Computed values

1. MgCd2Te3 (11-20) (space group P3m1, trigonal), 9.3 Å slab: RPBE (remark: doubtful: it includes the strain energy of another functional's geometry) surface energy 0.22 J m-2
2. Cd2ZnS2Se (100) (space group I-4m2, tetragonal), 8.1 Å slab: r2SCAN+D4 (remark: doubtful: it includes the strain energy of another functional's geometry) surface energy 0.50 J m-2
3. In2GaAs2Sb (11-20) (space group P3m1, trigonal), 4.4 Å slab: DFT-LDA (remark: doubtful: it includes the strain energy of another functional's geometry) surface energy 0.48 J m-2
4. VIr3 (111) (space group Pm-3m, cubic), 11.0 Å slab: PET-MAD-S 1.6 (machine-learned potential) surface energy 2.76 J m-2
5. TiIrO4 (010) (space group Cmmm, orthorhombic), 6.4 Å slab: DFT (PBEsol) surface energy 0.93 J m-2
6. zinc-blende InSb (space group F-43m), (110) surface, 9.2 Å film: DFT-LDA (remark: doubtful: it includes the strain energy of another functional's geometry) surface energy 0.54 J m-2
7. θ-alumina (110) (space group C2/m, monoclinic), 11.4 Å slab: DFT (PBE) surface energy 1.86 J m-2; vs lab value: Al2O3 (phase not stated): mean surface energy 0.9 J/m²
8. ordered Ge0.5Si0.5C (11-20) (space group R3m, rhombohedral), 4.7 Å slab: DFT (PBEsol) surface energy 1.96 J m-2
9. rock-salt ScN (space group Fm-3m), (110) surface, 7.9 Å film: RPBE (remark: doubtful: it includes the strain energy of another functional's geometry) surface energy 2.58 J m-2
10. ordered RuGe0.5Si0.5 (001) (space group P21, monoclinic), 9.5 Å slab: DFT (PBEsol) surface energy 2.45 J m-2
11. delafossite YCuO2 (11-20) (space group R-3m, rhombohedral), 3.5 Å slab: DFT (PBEsol) surface energy 0.86 J m-2
12. Pd3CuSn4 (10-10) (space group P-3m1, trigonal), 10.7 Å slab: MACE-MPA-0 (machine-learned potential) surface energy 0.73 J m-2
13. AuPt (110) (space group P4/mmm, tetragonal), 11.9 Å slab: DFT (PBE) (remark: doubtful: it includes the strain energy of another functional's geometry) surface energy 1.29 J m-2
14. WMoB2 (space group I-4m2), (100) surface, 6.2 Å film: MACE-MPA-0 (machine-learned potential) surface energy 3.35 J m-2
15. Ru2CoPtAl4 (space group P4/mmm), (110) surface, 10.5 Å film: PET-OMat-S (machine-learned potential) surface energy 1.85 J m-2
16. Ir2Pd3 (space group Immm), (001) surface, 13.6 Å film: DFT (PBEsol) surface energy 2.11 J m-2